Computed values

KNbO2S (space group P4mm, No. 99) by PW91 (remark: doubtful: it includes the strain energy of another functional's geometry) → formation energy -2.03 eV per atom